DFT results

Compound	Space group	System	Method	Average screening contribution to the O 1s shift [eV]
MgCdO$_2$	R$\bar{3}$m	element: O	r²SCAN	1.39